Simulation summary

* rhombohedral lithium dysprosium scandium selenide (Li₄Dy₃ScSe₈) (#166): r²SCAN m_e* in the ab plane 0.56 mₑ, m_e*[001] 0.86 mₑ